Calculated properties

1. V3Zr4N7 [R3m]: MACE-MPA-0 (machine-learned potential) shear modulus (Hill average) 107.0 GPa, Young's modulus (Hill average) 278.6 GPa, elastic constant C11 370.7 GPa, elastic constant C12 162.2 GPa, elastic constant C13 171.0 GPa, elastic constant C33 357.4 GPa
2. AgRhSr2N [P4/mmm]: MACE-MPA-0 (machine-learned potential) shear modulus (Hill average) 25.69 GPa, Young's modulus (Hill average) 65.58 GPa, elastic constant C11 80.34 GPa, elastic constant C12 7.50 GPa, elastic constant C13 32.98 GPa, elastic constant C33 184.0 GPa
3. Mo4W8V [R-3m]: PET-OMat-S (machine-learned potential) shear modulus (Hill average) 125.3 GPa, Young's modulus (Hill average) 326.3 GPa, elastic constant C11 436.8 GPa, elastic constant C12 188.4 GPa, elastic constant C13 197.8 GPa, elastic constant C33 428.3 GPa
4. ordered LaPtSi0.5Ge1.5 [Amm2]: PET-OMat-S (machine-learned potential) shear modulus (Hill average) 41.25 GPa, Young's modulus (Hill average) 108.5 GPa, highest zone-centre vibration of the computed cell 346.7 cm⁻¹, energy of mixing from LaPtSi2 and LaPtGe2 in the Cmcm structure 25.24 meV/atom, Poisson's ratio (Hill average) 0.315, longitudinal speed of sound in a polycrystal 4.117 km/s
5. ScAsS4 [P-1]: PET-OMAD-S+D3(BJ) (machine-learned potential) shear modulus (Hill average) 21.00 GPa, Young's modulus (Hill average) 51.52 GPa, highest zone-centre vibration of the computed cell 445.3 cm⁻¹, Poisson's ratio (Hill average) 0.226
6. Sc2YSb3 [I4/mmm]: SevenNet-0 (machine-learned potential) shear modulus (Hill average) 17.06 GPa, Young's modulus (Hill average) 46.49 GPa, elastic constant C11 79.01 GPa, elastic constant C12 61.76 GPa, elastic constant C13 27.48 GPa, elastic constant C33 114.7 GPa
7. Co3Ir3W2 [P-6m2]: PET-OMat-S (machine-learned potential) shear modulus (Hill average) 161.9 GPa, Young's modulus (Hill average) 410.9 GPa, elastic constant C11 533.2 GPa, elastic constant C12 182.7 GPa, elastic constant C13 173.2 GPa, elastic constant C33 548.7 GPa
8. FeMgRb2H6 [P-3m1]: AM05 shear modulus (Hill average) 13.76 GPa, Young's modulus (Hill average) 34.10 GPa, elastic constant C11 38.45 GPa, elastic constant C12 12.38 GPa, elastic constant C13 -1.26 GPa, elastic constant C33 112.7 GPa
9. Ga2PdSrSi [C2]: PET-OMat-S (machine-learned potential) shear modulus (Hill average) 29.38 GPa, Young's modulus (Hill average) 76.84 GPa, Poisson's ratio (Hill average) 0.308, longitudinal speed of sound in a polycrystal 4.192 km/s, transverse speed of sound in a polycrystal 2.210 km/s, elastic Debye temperature 271.2 K
10. AlRhCa2 [R3m]: PET-OMAD-S (machine-learned potential) shear modulus (Hill average) 12.04 GPa, Young's modulus (Hill average) 32.05 GPa, elastic constant C11 68.24 GPa, elastic constant C12 44.37 GPa, elastic constant C13 13.68 GPa, elastic constant C33 35.61 GPa
11. Sr2SiO4 [P21/m]: GGA-PBEsol shear modulus (Hill average) 26.21 GPa, Young's modulus (Hill average) 69.44 GPa, Poisson's ratio (Hill average) 0.325, longitudinal speed of sound in a polycrystal 4.820 km/s, transverse speed of sound in a polycrystal 2.456 km/s
12. MnMgRbCsF6 [Pmmm]: SevenNet-0+D3(BJ) (machine-learned potential) shear modulus (Hill average) 31.79 GPa, Young's modulus (Hill average) 81.17 GPa, highest zone-centre vibration of the computed cell 400.5 cm⁻¹, energy of mixing from Rb2MgMnF6 and Cs2MgMnF6 in the P4/mmm structure 0.779 meV/atom, Poisson's ratio (Hill average) 0.277, longitudinal speed of sound in a polycrystal 4.801 km/s